DFT-PBEsol predicts that the band of the rock of CH3 bonded to Si (the highest in wavenumber of 3 such; 3 modes per cell) at the reacting site before the step O-SiMe3* + InMe3 → O-InMe2* + SiMe4 (earlier: SiMe3(NMe2) binds at O-H and loses NMe2 as HNMe2) on OH-terminated α-cristobalite SiO$_{2}$(101) with 4.9 single Si-OH groups per nm² (1.6 nm² cell) (remark: not checked against measurements; rough, from few k-points) has an infrared intensity (per cell, summed over both in-plane directions) of 370 km/mol.